Relaxed structures from a DFT study of an ordered monolayer of the phosphonic acid C12H27O3P (R-PO(OH)2 → RPO3H* + ½ H2, R = dodecyl) on bare ZrN(100)

They can include metastable forms, forms that only their symmetry keeps from distorting, and reference structures, such as a clean host or a free molecule. Many lattices were held, and may come from another functional. Learned potentials proposed many of the starting structures, and made any amorphous part.

A slab (12 C, 26 H, 8 N, 3 O, 1 P and 8 Zr atoms), relaxed in rev-vdW-DF2 with the first 8 atoms held:
58
Lattice="4.4883 0.8977 0 -0.8977 4.4883 0 0 0 48" pbc="T T F"
N 0 0 1
Zr 2.244 0.449 1
Zr -0.449 2.244 1
N 1.795 2.693 1
Zr 0 0 3.289
N 2.244 0.449 3.289
N -0.449 2.244 3.289
Zr 1.795 2.693 3.289
Zr 2.245 0.451 5.571
N 1.792 2.695 5.649
Zr 4.038 3.141 5.579
N -0.896 4.488 5.642
N 2.258 0.466 7.824
N 4.027 3.124 7.849
Zr 4.485 0.901 7.916
Zr 1.793 2.692 7.919
O -0.599 4.32 10.025
O 1.553 2.876 10.146
P 0.318 3.453 10.889
H 3.098 2.985 10.962
O 3.924 3.177 11.505
H 2.57 0.592 11.904
C 0.883 4.412 12.3
H 0.929 0.569 12.579
H 2.179 2.91 13.201
C 1.395 3.621 13.509
H 0.569 3.022 13.936
H 2.754 5.186 14.119
C 1.966 4.556 14.578
H 2.075 0.769 14.914
H 3.335 3.121 15.442
C 2.548 3.821 15.784
H 1.762 3.191 16.247
H -0.581 4.502 16.368
C 3.129 4.764 16.837
H 3.237 0.973 17.181
H 0.033 2.451 17.701
C 3.729 4.043 18.043
H 2.952 3.406 18.512
H 0.587 4.738 18.62
C -0.184 4.096 19.092
H 4.406 1.195 19.436
H 1.226 2.699 19.956
C 0.423 3.381 20.298
H -0.346 2.732 20.763
H 1.744 4.992 20.887
C 0.981 4.336 21.352
H 1.071 0.523 21.697
H 2.417 2.965 22.218
C 1.594 3.624 22.558
H 0.837 2.952 23.009
H 3.772 0.763 23.175
C 2.118 4.582 23.628
H 2.191 0.75 23.96
H 3.567 3.222 24.534
C 2.722 3.865 24.835
H 1.975 3.219 25.326
H 3.095 4.58 25.586

A slab (12 C, 26 H, 8 N, 3 O, 1 P and 8 Zr atoms), relaxed in rev-vdW-DF2 with the first 8 atoms held:
58
Lattice="4.4883 0.8977 0 -0.8977 4.4883 0 0 0 48" pbc="T T F"
N 0 0 1
Zr 2.244 0.449 1
Zr -0.449 2.244 1
N 1.795 2.693 1
Zr 0 0 3.289
N 2.244 0.449 3.289
N -0.449 2.244 3.289
Zr 1.795 2.693 3.289
N 0.002 0.002 5.649
N 1.793 2.692 5.642
Zr 4.038 3.143 5.572
Zr 1.349 4.937 5.578
N 4.02 3.154 7.824
N 1.365 4.925 7.849
Zr 1.796 2.699 7.915
Zr -0.895 4.487 7.919
O 1.584 2.423 10.026
O 0.155 0.262 10.145
P 1.075 1.268 10.888
H 3.176 0.664 10.958
O 2.341 0.525 11.503
H 3.688 3.143 11.911
C 0.186 1.932 12.303
H 0.724 2.854 12.585
H 4.059 0.94 13.198
C 0.021 0.999 13.509
H 1.015 0.763 13.933
H 2.655 2.82 14.127
C 3.625 2.535 14.583
H -0.402 2.585 14.926
H 2.907 0.681 15.433
C 3.369 1.625 15.782
H 4.336 1.337 16.242
H 1.513 2.567 16.374
C 2.473 2.266 16.841
H 2.94 3.205 17.198
H 1.723 0.416 17.675
C 2.187 1.355 18.033
H 3.144 1.058 18.506
H 0.326 2.297 18.609
C 1.281 1.998 19.084
H 1.745 2.937 19.443
H 0.518 0.152 19.918
C 0.99 1.088 20.276
H 1.947 0.782 20.744
H 3.626 2.936 20.867
C 0.097 1.736 21.332
H 0.57 2.673 21.684
H 3.807 0.801 22.187
C 4.302 1.73 22.532
H 0.774 0.512 22.982
H 2.478 2.707 23.154
C 3.441 2.397 23.604
H 3.934 3.329 23.936
H 2.653 0.574 24.512
C 3.177 1.498 24.811
H 4.122 1.198 25.294
H 2.558 2.006 25.567

A slab (12 C, 26 H, 8 N, 3 O, 1 P and 8 Zr atoms), relaxed in rev-vdW-DF2 with the first 8 atoms held:
58
Lattice="4.4883 0.8977 0 -0.8977 4.4883 0 0 0 48" pbc="T T F"
N 0 0 1
Zr 2.244 0.449 1
Zr -0.449 2.244 1
N 1.795 2.693 1
Zr 0 0 3.289
N 2.244 0.449 3.289
N -0.449 2.244 3.289
Zr 1.795 2.693 3.289
Zr 2.247 0.45 5.58
Zr -0.448 2.242 5.573
N 1.795 2.693 5.644
N -0.894 4.486 5.648
N 4.025 3.124 7.825
Zr 0.001 0.002 7.917
N 2.255 0.467 7.853
Zr 1.798 2.689 7.92
O 1.482 2.865 10.027
O -0.673 4.298 10.147
P 0.57 3.739 10.888
H 2.284 5.099 10.935
O 1.448 4.928 11.473
H 3.776 2.97 11.941
C 0.028 2.8 12.323
H 0.911 2.216 12.639
H 3.058 5.074 13.162
C -0.552 3.601 13.495
H 0.194 4.334 13.852
H 2.897 2.754 14.244
C 3.521 3.578 14.645
H -0.067 2.195 15.072
H 1.813 4.714 15.327
C 2.745 4.291 15.752
H 3.326 5.159 16.119
H 1.884 2.47 16.541
C 2.397 3.374 16.925
H 3.333 3.011 17.394
H 0.571 4.37 17.522
C 1.519 4.034 17.988
H 2.013 4.953 18.358
H 0.735 2.183 18.79
C 1.205 3.113 19.166
H 2.154 2.796 19.644
H -0.654 4.059 19.743
C 0.297 3.748 20.218
H 0.765 4.679 20.592
H 4.01 2.791 21.023
C -0.004 2.822 21.396
H 0.949 2.505 21.863
H 2.633 4.671 21.996
C 3.59 4.357 22.459
H -0.423 4.39 22.826
H 2.811 2.514 23.278
C 3.299 3.436 23.644
H -0.231 2.215 24.094
H 1.455 4.405 24.298
C 2.427 4.091 24.715
H 2.915 4.99 25.128
H 2.225 3.404 25.552

A slab (24 C, 52 H, 20 N, 6 O, 2 P and 20 Zr atoms), relaxed in rev-vdW-DF2 with the first 20 atoms held:
124
Lattice="0 11.6696 0 -4.4883 -0.8977 0 0 0 48" pbc="T T F"
Zr -2.244 -0.449 1
N 0 0 1
N -2.693 1.795 1
Zr -0.449 2.244 1
Zr -3.142 4.04 1
N -0.898 4.488 1
N -3.591 6.284 1
Zr -1.346 6.732 1
Zr -4.04 8.528 1
N -1.795 8.977 1
N -2.244 -0.449 3.289
Zr 0 0 3.289
Zr -2.693 1.795 3.289
N -0.449 2.244 3.289
N -3.142 4.04 3.289
Zr -0.898 4.488 3.289
Zr -3.591 6.284 3.289
N -1.346 6.732 3.289
N -4.04 8.528 3.289
Zr -1.795 8.977 3.289
N -2.69 1.791 5.629
Zr -0.44 2.224 5.564
Zr -3.142 4.039 5.572
N -0.896 4.488 5.613
N -3.596 6.287 5.631
Zr -1.354 6.75 5.557
Zr -4.04 8.536 5.588
N -1.796 8.982 5.648
Zr -2.242 11.213 5.582
N -4.486 10.766 5.656
N -0.431 2.266 7.833
Zr -0.898 4.489 7.769
N -1.369 6.713 7.811
N -2.251 11.209 7.841
Zr -4.485 -0.888 7.936
Zr -2.688 1.811 7.879
N -3.14 4.038 7.873
Zr -3.589 6.263 7.89
N -4.029 8.541 7.868
Zr -1.794 8.97 7.914
O -3.929 6.306 10.021
O -0.255 0.313 10.078
O -2.426 1.739 10.099
O -1.564 8.715 10.143
H -3.878 1.718 10.837
P -1.148 1.286 10.852
P -0.354 8.086 10.877
H -3.121 8.539 10.983
O -0.314 2.58 11.258
O -3.934 8.318 11.534
H -1.754 6.432 11.732
H -2.328 -0.339 12.016
H -3.823 4.807 12.219
C -1.005 7.085 12.22
C -1.706 0.506 12.371
H -4.284 10.314 12.665
H -2.387 1.201 12.895
H -1.565 7.736 12.916
C -4.452 5.34 12.956
C -0.589 -0.012 13.285
H -1.279 4.556 13.274
H -3.777 5.995 13.538
H -1.689 9.847 13.658
H -0.137 0.826 13.846
H -3.458 2.938 13.922
C -0.628 5.215 13.88
C -1.107 10.584 14.244
H -3.79 8.509 14.278
C -4.114 3.46 14.648
H -1.292 5.738 14.597
H -0.949 2.675 14.957
C -0.01 9.844 15.008
H -1.828 11.028 14.959
H -3.448 4.111 15.247
H -1.19 8.054 15.292
H -3.109 1.057 15.613
C -0.289 3.327 15.561
H -3.912 9.66 15.619
H -3.306 6.568 15.902
C -0.569 8.739 15.903
C -3.775 1.573 16.333
H -0.955 3.847 16.279
H -0.589 0.767 16.644
C -3.992 7.03 16.639
H -1.263 9.183 16.644
H -3.116 2.229 16.933
H -0.723 6.161 16.92
C -4.429 0.536 17.246
H -3.366 7.708 17.25
H -2.736 10.86 17.317
C -0.099 6.84 17.533
H -2.873 4.62 17.573
C -3.42 -0.304 18.029
H -0.618 1.948 17.957
C -3.545 5.125 18.296
H -0.794 7.309 18.258
H -0.224 10.553 18.321
H -2.778 0.363 18.636
H -0.326 4.305 18.641
H -2.899 5.808 18.881
C -4.069 10.318 18.932
H -2.373 8.976 19.002
C -4.165 4.085 19.228
H -2.457 2.756 19.291
H -0.262 0.051 19.646
C -3.063 9.472 19.712
H -0.347 5.494 19.947
C -3.141 3.257 20.005
H -4.34 7.747 19.971
H -4.416 1.538 20.298
H -2.431 10.132 20.335
H -2.505 3.931 20.611
C -3.719 8.412 20.599
H -2.004 7.068 20.711
C -3.783 2.206 20.911
H -2.075 0.851 21.005
H -4.419 8.908 21.297
C -2.709 7.58 21.388
H -4.47 2.707 21.617
C -2.765 1.373 21.69
H -3.207 6.808 21.997
H -2.113 8.214 22.065
H -3.258 0.609 22.312
H -2.154 2.007 22.353

A slab (24 C, 52 H, 20 N, 6 O, 2 P and 20 Zr atoms), relaxed in rev-vdW-DF2 with the first 20 atoms held:
124
Lattice="0 11.6696 0 -4.4883 -0.8977 0 0 0 48" pbc="T T F"
Zr -2.244 -0.449 1
N 0 0 1
N -2.693 1.795 1
Zr -0.449 2.244 1
Zr -3.142 4.04 1
N -0.898 4.488 1
N -3.591 6.284 1
Zr -1.346 6.732 1
Zr -4.04 8.528 1
N -1.795 8.977 1
N -2.244 -0.449 3.289
Zr 0 0 3.289
Zr -2.693 1.795 3.289
N -0.449 2.244 3.289
N -3.142 4.04 3.289
Zr -0.898 4.488 3.289
Zr -3.591 6.284 3.289
N -1.346 6.732 3.289
N -4.04 8.528 3.289
Zr -1.795 8.977 3.289
Zr -2.248 -0.428 5.56
N 0 0.004 5.613
Zr -0.449 2.253 5.586
Zr -3.144 4.032 5.591
N -0.9 4.484 5.644
N -3.59 6.279 5.635
Zr -1.342 6.714 5.561
Zr -4.039 8.525 5.571
N -1.796 8.978 5.615
N -2.693 1.801 5.67
N -1.339 6.754 7.821
Zr -1.795 8.979 7.776
N -2.25 11.203 7.823
N -0.435 2.256 7.851
N -3.161 4.022 7.868
Zr -0.91 4.496 7.903
Zr -3.602 6.309 7.902
N -4.039 8.527 7.871
Zr -4.483 10.756 7.853
Zr -2.687 1.779 7.961
O -0.168 0.029 10.067
O -2.346 1.404 10.111
O -1.231 4.746 10.123
O -3.36 6.212 10.055
H -3.236 10.707 10.698
P -1.478 0.366 10.82
H -4.302 3.884 10.799
P -2.522 5.207 10.85
O -2.27 10.67 11.029
O -3.385 3.946 11.238
H -3.969 1.424 11.949
H -0.675 7.461 11.886
H -2.34 8.026 12.059
H -1.044 3.012 12.349
C -1.009 0.86 12.491
C -2.101 5.904 12.452
C -1.588 7.345 12.498
C -0.33 2.224 12.645
H -0.342 0.052 12.847
H -1.372 5.217 12.916
H -1.919 0.805 13.112
H -3.025 5.82 13.053
H -4.442 8.471 13.598
H -2.802 2.996 13.682
H -1.643 9.852 13.818
H -4.36 3.709 14.045
C -1.317 7.721 13.956
C -4.356 1.545 14.092
C -0.866 9.158 14.193
C -3.678 2.891 14.345
H -3.663 0.728 14.379
H -0.554 7.03 14.37
H -2.234 7.532 14.55
H -0.735 2.337 14.773
H -1.763 4.621 15.403
H -3.718 10.182 15.388
H -0.912 -0.106 15.644
H -3.373 5.267 15.724
C -0.592 9.423 15.673
C -3.265 3.109 15.8
C -2.653 4.489 16.047
H -4.311 7.813 16.034
C -0.137 10.847 15.981
H -2.544 2.325 16.107
H -1.506 9.197 16.258
H -4.145 2.978 16.459
H -0.821 6.306 17.115
H -2.958 0.154 17.177
H -0.145 1.548 17.443
H -2.457 6.895 17.424
C -2.27 4.741 17.504
C -4.333 10.178 17.463
C -3.863 -0.073 17.776
H -1.526 3.986 17.827
C -1.712 6.142 17.752
H -3.563 9.454 17.799
H -3.156 4.581 18.149
H -0.751 10.847 18.056
H -4.425 7.1 18.857
H -2.187 1.803 18.959
H -3.858 2.298 19.244
C -1.35 6.395 19.215
H -1.587 8.545 19.163
C -3.559 0.155 19.256
H -0.591 5.655 19.538
C -0.828 7.805 19.486
C -3.084 1.574 19.567
H -2.788 11.101 19.587
H -2.239 6.207 19.849
H -4.461 -0.071 19.856
H -3.588 8.81 20.607
H -1.416 3.489 20.746
C -2.765 1.8 21.045
C -0.476 8.049 20.954
H -0.765 10.211 20.965
H -3.097 3.956 21.086
C -4.475 8.575 21.219
C -2.308 3.228 21.341
H -4.19 6.425 21.267
H -1.982 1.084 21.36
H -1.362 7.836 21.58
H -3.658 1.56 21.652
H -4.203 8.724 22.276
H -2.055 3.366 22.404

A slab (24 C, 52 H, 20 N, 6 O, 2 P and 20 Zr atoms), relaxed in rev-vdW-DF2 with the first 20 atoms held:
124
Lattice="0 11.6696 0 -4.4883 -0.8977 0 0 0 48" pbc="T T F"
Zr -2.244 -0.449 1
N 0 0 1
N -2.693 1.795 1
Zr -0.449 2.244 1
Zr -3.142 4.04 1
N -0.898 4.488 1
N -3.591 6.284 1
Zr -1.346 6.732 1
Zr -4.04 8.528 1
N -1.795 8.977 1
N -2.244 -0.449 3.289
Zr 0 0 3.289
Zr -2.693 1.795 3.289
N -0.449 2.244 3.289
N -3.142 4.04 3.289
Zr -0.898 4.488 3.289
Zr -3.591 6.284 3.289
N -1.346 6.732 3.289
N -4.04 8.528 3.289
Zr -1.795 8.977 3.289
Zr -4.042 8.543 5.533
Zr -2.246 -0.435 5.59
Zr -0.445 2.244 5.592
Zr -3.139 4.024 5.574
N -0.898 4.484 5.644
N -3.59 6.283 5.637
Zr -1.346 6.723 5.583
N -1.795 8.98 5.593
N -0.002 0.005 5.671
N -2.689 1.796 5.65
N -4.043 8.52 7.735
N -3.164 4.06 7.834
Zr -3.602 6.307 7.831
Zr -1.801 8.973 7.805
N -2.243 -0.445 7.879
Zr -2.683 1.789 7.917
N -0.426 2.221 7.871
Zr -0.902 4.515 7.91
N -1.349 6.734 7.883
Zr -4.483 10.74 7.954
O -1.084 4.272 10.051
O -2.061 8.819 10.062
O -4.328 10.023 10.082
O -2.517 2.1 10.164
O -4.076 7.377 10.333
H -0.605 8.299 10.369
P -3.488 8.872 10.625
P -1.573 3.088 10.89
H -3.944 1.612 10.966
O -0.309 2.317 11.471
H -3.384 4.183 11.885
H -2.788 11.02 12.224
C -2.453 3.761 12.308
H -1.269 5.573 12.336
C -3.472 8.944 12.419
H -0.014 9.59 12.731
H -2.835 8.11 12.754
H -2.75 2.935 12.977
C -3.033 10.295 13.021
C -1.673 4.844 13.065
H -0.491 0.404 13.322
H -3.42 6.011 13.549
H -0.803 4.391 13.575
H -2.104 10.146 13.599
C -4.102 -0.77 13.934
H -3.229 1.195 13.967
C -2.547 5.581 14.079
H -1.344 7.387 14.112
C -3.6 0.45 14.697
H -4.442 10.132 14.659
H -2.966 4.86 14.807
C -1.817 6.691 14.836
H -1.02 2.333 14.969
H -3.602 7.86 15.189
H -2.723 0.164 15.311
H -0.98 6.259 15.417
C -0.166 1.999 15.59
H -3.688 3.031 15.683
C -2.741 7.474 15.768
H -1.653 9.347 15.761
H -0.576 1.243 16.29
C -4.104 2.283 16.388
H -3.175 6.778 16.514
C -2.068 8.634 16.502
H -1.497 4.213 16.685
H -3.894 9.741 16.859
H -3.246 1.941 16.999
H -1.202 8.257 17.079
C -0.642 3.861 17.293
H -4.133 4.88 17.376
C -3.025 9.373 17.438
H -1.997 -0.391 17.461
H -1.06 3.114 17.997
C -0.058 5.032 18.084
H -3.438 8.652 18.171
C -2.389 10.541 18.191
H -1.929 6.073 18.407
H -4.245 -0.085 18.568
H -3.684 3.779 18.681
H -1.51 10.181 18.758
C -1.066 5.72 19.005
C -3.363 -0.432 19.141
H -0.055 7.633 19.081
H -2.354 1.483 19.179
H -1.477 4.976 19.717
C -0.478 6.893 19.79
C -2.758 0.747 19.902
H -3.749 10.497 19.87
H -2.349 7.936 20.083
H -0.136 2.686 20.223
H -4.113 5.64 20.399
H -1.892 0.399 20.496
C -1.496 7.59 20.695
C -3.761 1.446 20.823
H -0.492 9.526 20.783
H -2.771 3.39 20.887
H -1.914 6.851 21.405
H -4.166 0.708 21.542
C -0.908 8.769 21.469
C -3.163 2.629 21.583
H -0.09 8.443 22.133
H -1.669 9.267 22.092
H -2.325 2.309 22.225
H -3.913 3.119 22.225

A slab (24 C, 52 H, 20 N, 6 O, 2 P and 20 Zr atoms), relaxed in rev-vdW-DF2 with the first 20 atoms held:
124
Lattice="0 11.6696 0 -4.4883 -0.8977 0 0 0 48" pbc="T T F"
Zr -2.244 -0.449 1
N 0 0 1
N -2.693 1.795 1
Zr -0.449 2.244 1
Zr -3.142 4.04 1
N -0.898 4.488 1
N -3.591 6.284 1
Zr -1.346 6.732 1
Zr -4.04 8.528 1
N -1.795 8.977 1
N -2.244 -0.449 3.289
Zr 0 0 3.289
Zr -2.693 1.795 3.289
N -0.449 2.244 3.289
N -3.142 4.04 3.289
Zr -0.898 4.488 3.289
Zr -3.591 6.284 3.289
N -1.346 6.732 3.289
N -4.04 8.528 3.289
Zr -1.795 8.977 3.289
Zr -3.144 4.058 5.543
N -2.691 1.795 5.631
Zr -0.447 2.237 5.579
N -0.897 4.493 5.598
Zr -1.351 6.746 5.584
Zr -4.044 8.524 5.584
N -4.487 10.767 5.64
Zr -2.239 11.203 5.578
N -3.593 6.29 5.663
N -1.799 8.975 5.655
Zr -2.691 1.814 7.805
N -3.126 4.034 7.773
Zr -0.889 4.484 7.818
N -4.059 8.501 7.845
N -2.237 -0.427 7.859
Zr -0.004 0.021 7.898
N -0.446 2.247 7.88
Zr -3.587 6.265 7.945
N -1.353 6.74 7.861
Zr -1.802 8.969 7.935
O -0.624 4.549 10.035
O -3.547 5.7 10.105
O -2.138 9.171 10.093
O -4.282 10.652 10.117
H -1.809 3.716 10.502
O -2.72 3.262 10.604
P -3.903 4.337 10.696
H -1.306 -0.206 10.914
P -3.044 10.118 10.881
O -2.177 -0.324 11.41
H -4.458 8.584 11.922
C -3.71 9.287 12.334
C -4.273 4.54 12.443
H -0.821 3.521 12.544
H -0.606 6.177 12.465
H -2.116 7.855 12.547
H -2.889 2.031 12.878
H -3.398 5.022 12.915
H -4.267 10.038 12.924
C -0.178 4.151 13.184
C -2.706 8.525 13.2
C -3.5 2.417 13.713
H -1.991 9.227 13.668
H -4.166 7.051 13.787
H -0.133 1.48 13.952
H -0.809 4.435 14.045
H -2.839 3.063 14.325
C -3.41 7.692 14.276
H -1.808 6.256 14.389
H -2.255 -0.022 14.495
C -4.001 1.258 14.573
H -3.976 8.358 14.955
C -2.456 6.817 15.088
C -2.895 0.46 15.26
H -0.195 2.555 15.351
H -3.826 5.171 15.411
H -1.772 7.455 15.679
H -4.113 10.388 15.663
H -2.236 1.153 15.82
C -3.156 5.817 16.011
H -1.484 4.447 16.084
C -3.449 -0.592 16.219
H -1.722 9.769 16.221
H -3.814 6.357 16.719
C -2.176 4.941 16.793
H -4.101 -0.092 16.963
H -3.475 3.223 17.013
C -2.378 10.276 16.957
H -1.538 5.582 17.431
H -3.61 8.542 17.357
H -1.721 10.97 17.517
H -1.155 2.523 17.702
C -2.845 3.871 17.653
C -2.961 9.24 17.918
H -1.241 7.929 17.965
C -1.842 3.01 18.422
H -3.54 4.353 18.37
H -3.629 9.752 18.639
H -3.107 1.269 18.664
C -1.903 8.449 18.686
H -1.206 3.662 19.051
H -3.159 6.736 19.102
H -1.25 9.15 19.24
C -2.493 1.939 19.298
H -0.764 0.64 19.387
H -0.773 6.121 19.677
C -2.494 7.426 19.656
H -3.201 2.421 20.001
C -1.482 1.109 20.089
H -2.723 11.023 20.302
C -1.438 6.616 20.409
H -3.143 7.947 20.388
H -0.88 1.78 20.731
H -2.666 4.85 20.786
C -2.126 0.022 20.95
H -0.793 7.304 20.985
H -0.38 10.387 21.067
C -2.039 5.565 21.344
H -2.847 0.489 21.647
C -1.11 10.866 21.741
H -1.255 4.99 21.864
H -2.677 6.036 22.111
H -1.599 10.069 22.323
H -0.542 11.499 22.443

A slab (12 C, 26 H, 12 N, 3 O, 1 P and 12 Zr atoms), relaxed in rev-vdW-DF2 with the first 12 atoms held:
66
Lattice="-3.5906 6.2836 0 -4.4883 -0.8977 0 0 0 48" pbc="T T F"
Zr -2.244 -0.449 1
N 0 0 1
Zr -4.937 1.347 1
N -2.693 1.795 1
N -5.386 3.591 1
Zr -3.142 4.04 1
N -2.244 -0.449 3.289
Zr 0 0 3.289
N -4.937 1.347 3.289
Zr -2.693 1.795 3.289
Zr -5.386 3.591 3.289
N -3.142 4.04 3.289
Zr -2.25 -0.436 5.565
Zr -4.933 1.336 5.564
N -2.692 1.798 5.647
N -5.387 3.591 5.619
Zr -3.142 4.038 5.578
N -3.594 6.282 5.63
N -4.927 1.361 7.833
Zr -5.388 3.592 7.783
N -5.85 5.822 7.843
Zr -2.696 1.802 7.924
N -3.144 4.037 7.895
Zr -3.597 6.278 7.883
O -0.251 0.146 10.11
O -2.416 1.567 10.08
P -1.549 0.565 10.845
H -6.906 5.522 10.794
O -5.961 5.53 11.179
H -4.185 1.878 11.718
H -5.83 2.47 11.968
C -1.094 1.262 12.44
C -5.056 1.807 12.395
H -0.345 0.583 12.885
H -1.994 1.204 13.079
H -3.311 3.859 13.195
H -4.968 4.402 13.479
C -4.675 2.283 13.799
C -4.181 3.728 13.869
H -3.897 1.61 14.213
H -5.55 2.168 14.469
H -6.966 4.868 14.751
H -0.554 -0.025 15.09
C -3.798 4.134 15.294
C -3.335 5.585 15.431
H -3 3.461 15.664
H -4.665 3.967 15.964
H -2.533 0.429 16.333
H -4.209 0.903 16.635
C -7.43 5.067 16.859
C -3.399 0.241 16.999
H -6.619 4.4 17.208
H -3.8 5.776 17.534
H -1.751 2.299 17.887
H -3.431 2.751 18.191
C -3.031 0.639 18.429
C -2.611 2.103 18.558
H -2.213 -0.013 18.796
H -3.894 0.445 19.095
H -5.469 3.31 19.432
H -2.662 4.647 19.801
C -2.241 2.513 19.984
C -6.321 3.085 20.095
H -1.418 1.868 20.344
H -3.099 2.315 20.652
H -6.026 3.35 21.122

A slab (12 C, 26 H, 12 N, 3 O, 1 P and 12 Zr atoms), relaxed in rev-vdW-DF2 with the first 12 atoms held:
66
Lattice="-3.5906 6.2836 0 -4.4883 -0.8977 0 0 0 48" pbc="T T F"
Zr -2.244 -0.449 1
N 0 0 1
Zr -4.937 1.347 1
N -2.693 1.795 1
N -5.386 3.591 1
Zr -3.142 4.04 1
N -2.244 -0.449 3.289
Zr 0 0 3.289
N -4.937 1.347 3.289
Zr -2.693 1.795 3.289
Zr -5.386 3.591 3.289
N -3.142 4.04 3.289
N 0 0.001 5.619
Zr -4.939 1.361 5.564
N -2.692 1.794 5.629
N -5.39 3.592 5.648
Zr -3.142 4.028 5.564
Zr -5.835 5.833 5.578
Zr -0.001 0.001 7.783
N -4.92 1.338 7.843
N -3.161 4.049 7.832
Zr -2.689 1.79 7.881
Zr -5.389 3.597 7.923
N -5.835 5.832 7.895
O -2.529 2.027 10.106
O -5.563 3.272 10.082
H -3.84 1.466 10.791
P -5.98 2.013 10.844
O -4.715 1.11 11.177
H -4.035 4.263 11.689
H -7.227 4.527 11.989
C -2.191 3.372 12.437
C -3.218 4.512 12.388
H -2.639 2.457 12.864
H -5.831 2.748 13.092
H -5.639 5.721 13.163
H -0.731 0.574 13.466
C -3.782 4.787 13.784
C -4.793 5.932 13.847
H -4.253 3.863 14.175
H -2.944 5.007 14.476
H -3.573 0.858 14.702
H -2.237 1.961 15.064
C -1.729 -0.131 15.267
C -2.723 1.023 15.395
H -5.796 5.22 15.63
H -0.873 0.052 15.947
H -5.093 2.22 16.266
H -3.742 3.311 16.597
C -3.255 1.214 16.816
C -4.234 2.382 16.947
H -3.747 0.281 17.154
H -2.402 1.373 17.505
H -6.581 3.61 17.82
H -5.223 4.691 18.148
C -4.749 2.592 18.371
C -5.72 3.766 18.5
H -5.241 1.665 18.726
H -3.888 2.756 19.048
H -3.571 5.946 19.388
H -3.09 -0.176 19.757
C -6.233 3.979 19.925
C -7.183 5.17 20.047
H -6.741 3.059 20.269
H -5.37 4.122 20.602
H -7.552 5.293 21.077

A slab (12 C, 26 H, 12 N, 3 O, 1 P and 12 Zr atoms), relaxed in rev-vdW-DF2 with the first 12 atoms held:
66
Lattice="-3.5906 6.2836 0 -4.4883 -0.8977 0 0 0 48" pbc="T T F"
Zr -2.244 -0.449 1
N 0 0 1
Zr -4.937 1.347 1
N -2.693 1.795 1
N -5.386 3.591 1
Zr -3.142 4.04 1
N -2.244 -0.449 3.289
Zr 0 0 3.289
N -4.937 1.347 3.289
Zr -2.693 1.795 3.289
Zr -5.386 3.591 3.289
N -3.142 4.04 3.289
N -0.001 0.002 5.647
Zr -4.936 1.344 5.578
N -2.692 1.796 5.62
N -5.385 3.59 5.629
Zr -3.142 4.055 5.565
Zr -5.834 5.824 5.564
N -2.261 -0.439 7.834
Zr -2.693 1.797 7.785
N -3.122 4.033 7.843
Zr -4.489 -0.889 7.923
N -4.936 1.345 7.897
Zr -5.38 3.587 7.881
O -5.211 3.823 10.107
O -3.76 5.969 10.082
H -6.524 3.266 10.791
P -4.176 4.71 10.845
O -2.91 3.812 11.183
H -3.124 -0.197 11.698
H -1.81 0.947 11.99
C -2.299 0.042 12.392
C -4.875 5.173 12.438
H -5.333 4.262 12.864
H -4.026 5.438 13.094
H -4.692 1.298 13.196
H -3.349 2.407 13.484
C -2.847 0.325 13.793
C -3.834 1.49 13.87
H -3.331 -0.59 14.188
H -1.998 0.528 14.477
H -6.177 2.744 14.777
H -4.806 3.822 15.077
C -4.338 1.722 15.296
C -5.301 2.901 15.439
H -4.831 0.802 15.665
H -3.467 1.884 15.965
H -3.142 5.035 16.386
H -6.251 5.219 16.621
C -5.778 3.124 16.873
C -6.736 4.307 17.02
H -1.776 3.101 17.25
H -4.896 3.289 17.525
H -0.96 0.186 18
H -4.057 0.368 18.156
C -7.177 4.563 18.461
C -4.534 -0.528 18.6
H -3.174 4.552 18.869
H -6.281 4.734 19.089
H -2.285 1.757 19.599
H -5.343 1.902 19.778
C -0.44 0.674 20.046
C -1.35 1.896 20.171
H -4.528 6.073 20.484
H -4.012 -0.062 20.643
H -1.626 2.093 21.218
